[optB88-vdW//rev-vdW-DF2] c-[C(CHC)CHCHCHCH]* → CHCHCHCHCCHC* on Rh(111) (remark: not checked against measurements): reaction energy at infinite separation of the adsorbed species = 0.34 eV
[r²SCAN+rVV10] free-standing (001) slab of monoclinic (P21/c) ZrO2 with 8 cation layers, equilibrium in-plane lattice, per-area values based on the as-cut area, adsorbate-free (remark: not checked against measurements): average bond length of 2-fold coordinated surface O = 2.01 Å, mean QTAIM charge of surface O with 2 nearest-neighbour cations = -1.26 e, average bond length of 3-fold coordinated surface O = 2.08 Å, mean QTAIM charge of surface O with 3 nearest-neighbour cations = -1.31 e, average bond length of 4-fold coordinated surface O = 2.23 Å, mean QTAIM charge of surface O with 4 nearest-neighbour cations = -1.38 e
[transition-state theory on optB88-vdW//r²SCAN+rVV10] OH-terminated amorphous SiO2 (4.1 OH nm⁻²), reaction O-H* + SiMe3(OMe) → O-SiMe3* + MeOH (SiMe3(OMe) = methoxytrimethylsilane), 1.45 nm² surface unit cell, gas-phase pressure of 10 Pa (remark: r2SCAN+rVV10 missed its lab check on sticking probabilities; one patch of a glass that a learned potential made; the slab has a lower form): log10 of the site-normalised net rate (s⁻¹) at 150 °C, parallel reactions not considered = -7.1, log10 of the site-normalised net rate (s⁻¹) at 250 °C, parallel reactions not considered = -6.1, log10 of the site-normalised net rate (s⁻¹) at 350 °C, parallel reactions not considered = -5.5, log10 of the site-normalised net rate (s⁻¹) at 450 °C, parallel reactions not considered = -5.1
[transition-state theory on optB88-vdW//r²SCAN+rVV10] W(110) (clean surface), reaction [CH3O3S]* + Mo(CO)6 → [CH3O3S]Mo(CO)5* + CO at a full inhibitor layer of methanesulfonic acid (bound by MeSO3H → CH3SO3* + ½ H2; 6.1 per nm²), 1.48 nm² surface unit cell, gas-phase pressure of 10 Pa (remark: not checked against measurements; with estimated vibrations): Arrhenius activation energy of the surface reaction starting from the adsorbed state at 250 °C = 1.11 eV, log10 of the rate constant from the adsorbed state in s⁻¹ at 250 °C = -0.7, log10(k_−1/s⁻¹) for the reverse step at 250 °C = 8.5, log10 of the reaction probability at 250 °C = -13.7
[r²SCAN+rVV10//rev-vdW-DF2] reaction cyclo[C(CHCH3)CHCHCHCH]* → cyclo[C(CH)CHCHCHCH]* + CH3* on Ni-terminated δ-Ni2Si(100) (axes b < a < c) (remark: the same calculation in rev-vdW-DF2 missed its lab check): transition-state energy relative to the adsorbed reactant = 1.59 eV, transition-state level on the energy profile, with the gas-phase reactant as zero = -1.40 eV
[harmonic transition-state theory on RPBE//rev-vdW-DF2] reaction chain-C6* → 2 CCC* on Ru/Si-terminated CsCl-type RuSi(110), chain-C6: a chain of bare carbon atoms: log10 k_fwd (s⁻¹) at 200 °C = -6.9, log10 k_fwd (s⁻¹) at 300 °C = -3.5, log10 k_fwd (s⁻¹) at 400 °C = -1.1, log10 of the site-normalized backward rate constant in s⁻¹ at unit coverages, 300 °C = 5.6
[scalar-relativistic Hartree-Fock] pair of neutral Cu and Ir atoms in vacuum, zero of energy at infinitely separated atoms, lowest electronic state obtained (remark: not checked against measurements; lacks spin-orbit coupling, which matters here): potential energy of interaction with the atoms 1 Å apart = 159.0 eV, potential energy of interaction with the atoms 1.1 Å apart = 99.29 eV, potential energy of interaction with the atoms 1.2 Å apart = 62.85 eV, potential energy of interaction with the atoms 1.3 Å apart = 40.52 eV, potential energy of interaction with the atoms 1.4 Å apart = 26.62 eV, potential energy of interaction with the atoms 1.5 Å apart = 17.81 eV
[PBE0-D3(BJ)//ωB97X-D3(BJ)] the gas-phase dissociative ionization e⁻ + CF2BrI → CFBrI + F⁺ + 2 e⁻: thermochemical reaction threshold ΔE(0 K) = 22.06 eV